Simulation summary

[vdW-DF-cx] (11-20)-oriented NiPt surface (P-6m2, no. 187), 8.0 Å thick film (remark: doubtful: it includes the strain energy of another functional's geometry): surface energy = 2.64 J/m²
[PBEsol] (11-20)-oriented TiWCN surface (P3m1, no. 156), 5.7 Å thick film (remark: doubtful: it includes the strain energy of another functional's geometry): surface energy = 3.49 J/m²